DFT results

vdW-DF-cx gives germanium(IV) fluoride (space group C2/c, #15) (+3% (010) biaxial strain) an effective mass of electrons of 0.82 m0.
PET-OMAD-S (machine-learned potential) predicts that As2In4PSb (space group I-4, #82) has a lowest zone-centre optic mode frequency (negative when imaginary) of 49.29 cm-1.
DFT-PBEsol predicts that the In-Sc-Bi compound InScBi (space group P4/nmm, #129) (using the MgScBi cell parameters) has a calculated bandgap energy of 0.00 eV.
DFT-HSE06 predicts that AcLaTl2Te3Se (space group C2/m) (+1% biaxial strain in the (001) plane) has a calculated bandgap energy of 1.86 eV.
r2SCAN+D4 gives BrClCu2I4 (space group Pm, #6) a calculated minimum direct band gap of 0.893 eV.
r2SCAN+rVV10 predicts that AsN12Sb3 (space group R3m, #160) has a mean atomic volume of 15.8 Å3/atom.
DFT-r2SCAN predicts that As2BiO10Ta (space group Fmm2, #42) (at 8 GPa) has a mean atomic volume of 11.2 Å3/atom.
WC gives the tin germanide SnGe (space group Pmma, #51) a DOS near EF (about ±0.4 eV) of 0.135 states/eV per atom.